Simulation summary

Crystal; Symmetry; System; Method; Remark; Result
Nb5Ru; Cmmm; +4.5% shear strain between [001] and [100]; LDA; -; average DOS within approximately ±0.2 eV of the Fermi level 0.783 states/eV per atom
Sb2RuFeO6; Cm; -4.5% [100] uniaxial strain, lateral dimensions fixed; PBEsol; -; "average DOS within approximately ±0.2 eV of the Fermi level 0.668 states/eV per atom; spin polarisation near the Fermi level -35.31 %; largest local spin magnetic moment μ_spin 3.366 μ_B"
V7Co; Im-3m; -; HSE06; -; average DOS within approximately ±0.2 eV of the Fermi level 0.880 states/eV per atom
InGa3As3Bi; R3m; -; WC; -; average DOS within approximately ±0.2 eV of the Fermi level 0.158 states/eV per atom
Co2InGe; Fm-3m; -; rSCAN; -; "average DOS within approximately ±0.2 eV of the Fermi level 0.378 states/eV per atom; average electron speed at the Fermi level 5.614 10⁵ m/s; spin polarisation near the Fermi level -4.19 %; largest local spin magnetic moment μ_spin 0.937 μ_B"
UPt2In; Fm-3m; -; HSE06; not the ground state; "average DOS within approximately ±0.2 eV of the Fermi level 0.754 states/eV per atom; spin polarisation near the Fermi level 42.32 %; largest local spin magnetic moment μ_spin 2.153 μ_B"
La3Hg2Sn4; C2/m; -; HSEsol+SOC; -; average DOS within approximately ±0.2 eV of the Fermi level 0.316 states/eV per atom
Fe5CoNi; Cm; -; GAM; -; "average DOS within approximately ±0.2 eV of the Fermi level 0.804 states/eV per atom; spin polarisation near the Fermi level -64.46 %; largest local spin magnetic moment μ_spin 2.906 μ_B"
Fe5Pt4Pd; Pmmm; -; r2SCAN-L; -; "average DOS within approximately ±0.2 eV of the Fermi level 0.594 states/eV per atom; spin polarisation near the Fermi level -43.84 %; largest local spin magnetic moment μ_spin 2.962 μ_B"
Mo5Ga2C3; R-3m; -; SG4; -; average DOS within approximately ±0.2 eV of the Fermi level 0.625 states/eV per atom
ScNb3C2P2; P3m1; uniaxial strain ε = +0.5% along [1-100]; r2SCAN; -; "average DOS within approximately ±0.2 eV of the Fermi level 0.221 states/eV per atom; elastic strain energy 0.304 meV atom⁻¹; stress along the uniaxial loading direction (positive for tension) 1.406 GPa"
Ca2Fe2Ge2C; C2/m; -; LDA; -; average DOS within approximately ±0.2 eV of the Fermi level 0.458 states/eV per atom
PtBiSe; Pmn2_1; [001], [100] shear strain component = +0.75%; BEEF-vdW; -; "average DOS within approximately ±0.2 eV of the Fermi level 0.554 states/eV per atom; elastic strain energy 0.095 meV atom⁻¹; shearing stress 0.149 GPa"
Ni6RhCo; P4/mmm; -; r2SCAN; -; "average DOS within approximately ±0.2 eV of the Fermi level 1.158 states/eV per atom; spin polarisation near the Fermi level -74.76 %; largest local spin magnetic moment μ_spin 1.936 μ_B"
V3B4; Immm; under 4 GPa; r2SCAN; -; average DOS within approximately ±0.2 eV of the Fermi level 0.378 states/eV per atom
Y4BiSb3; Cmmm; under 2 GPa; OFR2; -; average DOS within approximately ±0.2 eV of the Fermi level 0.125 states/eV per atom